First-principles data

Within r2SCANh, MgIn2Te4 (I-4) is found to have a formation enthalpy of -0.68 eV per atom.
CsPuO₄ (Pmmm) was studied in r2SCAN meta-GGA, where its formation enthalpy equals -2.35 eV per atom.
Ni6GaSe2 (I4mm) was studied in GGA-PBEsol, where its formation enthalpy equals -0.31 eV per atom.
CoFe₃O₆ (Cm) was studied in r2SCAN+U, where its formation enthalpy equals -1.50 eV per atom.
ThCo (R-3m) was studied in r2SCAN meta-GGA, where its formation enthalpy equals -0.02 eV per atom.
Within r2SCAN meta-GGA, Cs2SiSe3 (C2/m) is found to have a formation enthalpy of -1.19 eV per atom.
Rb2CdPb (Cmcm) was studied in r2SCAN meta-GGA, where its formation enthalpy equals -0.26 eV per atom.
half-Heusler ScNiSb was studied in r2SCAN meta-GGA, where its formation enthalpy equals -0.99 eV per atom.
orthorhombic MgSiN2 (Pna21) was studied in r2SCAN meta-GGA, where its formation enthalpy equals -1.37 eV per atom.
Within GGA-PBE, Cs₂CuBi (Cmcm) is found to have a formation enthalpy of -0.23 eV per atom.
Within r2SCAN meta-GGA, Rh₃Be₂Si (P3̄m1) is found to have a formation enthalpy of -0.86 eV per atom.
Within r2SCAN meta-GGA, CoB (Pnma) is found to have a formation enthalpy of -0.29 eV per atom.
MgV₂O₄ (I4₁/a) was studied in r2SCAN+U, where its formation enthalpy equals -2.70 eV per atom.
MnRuAs (P4/nmm) was studied in r2SCAN meta-GGA, where its formation enthalpy equals -0.35 eV per atom.
CaBe₂N₂ (P3̄m1) was studied in r2SCAN meta-GGA, where its formation enthalpy equals -1.18 eV per atom.
LiGaSi₂N₄ (P2₁) was studied in HSE06 hybrid DFT, where its formation enthalpy equals -1.04 eV per atom.